Computed values

formula	functional	remark	n at 1550 nm
amorphous Ge23Sb23Se29Te25	r2SCAN with HSE06's shift	a learned potential made the glass	4.037
melt-quenched amorphous As₂TeSe₂	r2SCAN with HSE06's shift	a learned potential made the glass	3.301
amorphous Si23Ge6Sb6Te65	r2SCAN with HSE06's shift	a learned potential made the glass	3.340
amorphous Sb5Te64S31	r2SCAN with HSE06's shift	a learned potential made the glass	4.379
melt-quenched amorphous GeSbTeSe (atomic ratio Ge:Sb:Te:Se = 42:23:28:7)	r2SCAN with HSE06's shift	a learned potential made the glass	4.813
melt-quenched amorphous AsSbTeS (atomic ratio As:Sb:Te:S = 15:47:29:9)	r2SCAN with HSE06's shift	a learned potential made the glass	5.047
melt-quenched amorphous GeAsTe (atomic ratio Ge:As:Te = 25:38:37)	r2SCAN with HSE06's shift	a learned potential made the glass	4.270
melt-quenched amorphous GeAsTe (atomic ratio Ge:As:Te = 29:40:31)	r2SCAN with HSE06's shift	a learned potential made the glass	4.507
melt-quenched amorphous AsSbSe (atomic ratio As:Sb:Se = 7:38:55)	r2SCAN with HSE06's shift	a learned potential made the glass	3.388
melt-quenched amorphous GeTeS (atomic ratio Ge:Te:S = 10:64:26)	r2SCAN with HSE06's shift	a learned potential made the glass	4.057
melt-quenched amorphous GeSeS (atomic ratio Ge:Se:S = 23:38:39)	r2SCAN with HSE06's shift	a learned potential made the glass	2.200
melt-quenched amorphous AgTeS (atomic ratio Ag:Te:S = 5:66:29)	r2SCAN with HSE06's shift	a learned potential made the glass	4.425
melt-quenched amorphous AsTeSe (atomic ratio As:Te:Se = 38:15:47)	r2SCAN with HSE06's shift	a learned potential made the glass	3.092
melt-quenched amorphous GeAsSe (atomic ratio Ge:As:Se = 35:17:48)	r2SCAN with HSE06's shift	a learned potential made the glass	3.140